First-principles data

- free-standing (111) slab of polar orthorhombic (Pca21) HfO2 with 4 cation layers, 4 adsorbed H2O per face in a 45 Å² cell, negative face given 1 H⁺ taken from the positive face, polar direction c: one-shot HSE06 on r2SCAN+rVV10 orbitals and geometries (remark: this method missed its lab check; some molecules are loosely bound and turn easily; sensitive to the arrangement of H; the k-mesh can miss a band edge) depth of the bulk valence band maximum below the vacuum level of the positive polar face 6.98 eV, bulk-referenced IP on the negative side of the polarization 6.04 eV
- free-standing (010) slab of polar orthorhombic (Pca21) ZrO2 with 4 cation layers, bulk P along [001], H2O surface density of 2 per 27 Å² on each of the two faces: r2SCAN+rVV10 (remark: not checked against measurements; it may have no barrier to the lower form; sensitive to the arrangement of H; only metastable; the k-mesh can miss a band edge) ionisation potential averaged over the two faces 7.29 eV, mean electron affinity of the two faces 2.73 eV, calculated VBM–CBM gap (counting any surface states) 4.56 eV